DFT results

crystal	symmetry	functional	remark	formation energy [eV per atom]
N₆TiZr₅	Pmmm	DFT-PBE	doubtful: it includes the strain energy of another functional's geometry	-1.7
C₂TaTi	P4/mmm	TPSS	-	-0.9
Al₂LaLuO₆	R32	LAK	-	-3.6
MoN₂Ti	P3̄m1	r²SCAN+rVV10	doubtful: it includes the strain energy of another functional's geometry	-1.2